First-principles data

harmonic transition-state theory on rev-vdW-DF2 run on surface reaction Ti(CH₃CH(CH₂)CH₃)Br₃(ads) → Ti(CH₃C(CH₂)CH₃)Br₃(ads) + H(ads) on Al-terminated Al₃Ti(110) (remark: this method missed its lab check on barriers; further bonds break past the saddle) finished: log₁₀ of the forward rate constant k_f (s⁻¹) at 200 °C = 5.9, log₁₀ of the forward rate constant k_f (s⁻¹) at 300 °C = 7.2, log₁₀ of the forward rate constant k_f (s⁻¹) at 400 °C = 8.1, log10(k_rev/s⁻¹) at 300 °C, per site at unit coverages = 10.2